Zn₃Sn₂ON₄ (Cc) by r²SCAN => formation energy -0.37 eV/atom
Rb4RaU3O12 (Amm2), no spin by r2SCAN+rVV10 => shear modulus 28.1 GPa, Young's modulus 74.5 GPa
LiInTeSe (I2₁2₁2₁) by r2SCAN+rVV10 => net magnetic moment 0.00 μB/atom
LiMgP (Fddd) by LAK => volume 18.1 Å³/atom
NiAs-type NiBi (P6₃/mmc) by r²SCAN => formation energy 0.02 eV/atom; vs lab value: formation enthalpy = -7.8 kJ/mol
Eu₂BS₃Br (Cc) by r2SCAN+rVV10 => density 4.86 g/cm³, energy above competing phases 98 meV/atom, cohesive energy 4.78 eV/atom
BAsS₄ (I4̄) by r²SCAN => computed band gap 1.62 eV
Ca₈Mg₇Ni₂ (I4/mmm) by r²SCAN => net magnetic moment 0.00 μB/atom